{"formula": "strontium hydroxide", "sg": "#62", "case": "Ba at the Sr position (BaSr), Δμ at the growth limit of lowest defect ΔHf", "xc": "r²SCAN with HSE06 band edges", "ΔEf(q = 0) with the Fermi energy at the VBM [eV]": 0.40}